First-principles data

Compound, Space group, System, Method, Volume [Å³ per atom]
ScSbSe3, P21/m, +2% uniaxial strain along [100], rVV10, 27.4